Computed values

Compound  Symmetry  Case  Method  Remark  Result
CaAg2Ga (11-20)  R-3m  11.3 Å film  DFT (r2SCAN)  -  average nearest-neighbor distance 2.765 angstrom; slab thickness between the outermost nuclei 9.059 angstrom; minimum distance between any two atoms 2.651 angstrom
ordered Cd0.4Hg0.4Zn0.2S (100)  I-4m2  4.0 Å film  HSEsol  -  calculated energy gap 2.62 eV
LiIO3 (10-10)  P6_3  18.7 Å film  SCAN  doubtful: it includes the strain energy of another functional's geometry  E_surf 0.54 J m⁻²
K4H3F (100)  I4/mmm  5.5 Å film  DFT (r2SCAN)  -  E_vac − E_CBM 0.32 eV
Re4FeSi3  I4/mcm  -  r²SCAN+SOC  -  mean density of states in a window of roughly ±0.4 eV centred on EF 0.667 states/eV per atom; largest local magnetic moment (spin contribution) 2.533 μB; maximum absolute local orbital moment 0.047 μB
Sr2PdCuAs4  -  slab model of the (110) surface, about 8 Å thick (on the ordered crystal's own axes), with Pt for the outermost Pd  DFT (PBEsol)  -  work function 3.81 eV
K2Po (111)  Fm-3m  19.1 Å film  WC  -  valence band maximum below the vacuum level 3.50 eV
MgRhCoSi  F-43m  -  DFT (r2SCAN)  -  length of lattice vector a 5.812 angstrom
Ba2MgAs2  Cmc2_1  Sr incorporated on the Ba sublattice (Sr_Ba) (7-fold site), 1 in 12  DFT (PBEsol)  -  substitution energy -0.07 eV
ZrS2  R-3m  two-dimensional crystal, 2 layers  r²SCAN+D3(BJ)  -  cleavage energy Ecl 0.33 J m⁻²
Ba2As (110)  Fm-3m  8.2 Å film  DFT (r2SCAN)  -  work function 2.43 eV
ScInS3  P2_1/m  two-dimensional crystal, 1 layer  r²SCAN+D3(BJ)  -  E_vac − E_CBM 4.57 eV
Co2Hf3Si4  C2/m  (110) surface, 10.7 Å film  DFT (r2SCAN)  -  work function 3.82 eV
Sc4IrCu2Zn  R-3m  neutral Sc vacancy (14-fold site), 32-atom cell  DFT (r2SCAN)  -  mean density of states in a window of roughly ±0.4 eV centred on EF 0.630 states/eV per atom
AgNi2GaF8  Cmmm  neutral F vacancy (V_F) (4-fold site), 24-atom cell  r²SCAN+rVV10  -  net spin magnetic moment per cell 7 μB; largest local magnetic moment (spin contribution) 1.757 μB
Co2Pd3Mn4  C2/m  -  optB88-vdW  -  mean density of states in a window of roughly ±0.4 eV centred on EF 1.205 states/eV per atom; degree of spin polarisation around EF 25.60 %; largest local magnetic moment (spin contribution) 3.286 μB
Rh4Ni (10-11)  R-3m  9.2 Å film  DFT (r2SCAN)  doubtful  E_surf 2.54 J m⁻²
ScNi2Zn10  P-1  neutral Zn vacancy (V_Zn) (site 5 of 6), 26-atom cell, from the pure elements  DFT (r2SCAN)  -  E_form 1.15 eV
Sc2ZrN3 (001)  Immm  14.3 Å film  DFT (r2SCAN)  -  work function 2.23 eV
La3Pt8Zn  Cm  neutral Pt vacancy (V_Pt) (site 3 of 4), 36-atom cell, from the pure elements  DFT (PBEsol)  -  E_form 2.40 eV
ordered Mg0.25Hg0.75S0.75Se0.25  R3m  -  DFT (PBEsol)  -  frequency of the lowest Γ-point optical mode (negative values denote imaginary frequencies) 20.09 cm^-1
PbO2 (001)  Pnnm  8.5 Å film  DFT (LDA)  -  work function 6.80 eV
HfTa5W6  C2/m  -  HSE12s  -  mean density of states in a window of roughly ±0.4 eV centred on EF 0.772 states/eV per atom
Ge3Si3N8  P3  Al substituting for Ge (site 1 of 2), 1 in 6  MACE-MPA-0 (machine-learned potential)  -  substitution energy -1.90 eV